Calculated properties

With vdW-DF-C09, we obtain for Y4SbAs3 (space group Pm-3m) an energy of mixing from YSb and YAs in the Fm-3m structure of 44.92 meV/atom.